First-principles data

When potassium technetium hydride (K₂TcH₉) [No. 189] is calculated with HSE, the calculated bandgap energy is 6.07 eV. When RbAu intermetallic [No. 194] is calculated with HSE, the calculated bandgap energy is 0.00 eV. We ran HSE on RbCu3Se2 [P-3m1] and found that its calculated bandgap energy is 2.65 eV. We ran HSE on potassium manganese antimonide (KMnSb) [No. 129] and found that its calculated bandgap energy is 1.74 eV. When O₆TeW [No. 14] is calculated with HSE, the calculated bandgap energy is 3.44 eV. When TlAsTe2 [P2/c] is calculated with HSE, the calculated bandgap energy is 0.70 eV. Measurements on TlAsTe2 (amorphous) find an optical gap of 0.62 eV (300 K). We ran HSE on BrCu₂I [No. 115] and found that its calculated bandgap energy is 2.33 eV. We ran HSE on cesium niobium sulfide (CsNbS₂) [No. 194] and found that its calculated bandgap energy is 0.59 eV.